Computed values

GGA-PBEsol gives Cl at the Σ5 (001) twist grain boundary in fcc Ir (1.35 solute atoms per nm²) (remark: the same calculation in r2SCAN missed its lab check) a ΔE_seg of the lowest-energy segregation site vs. the most stable bulk Ir site (negative = favourable) of -1.90 eV.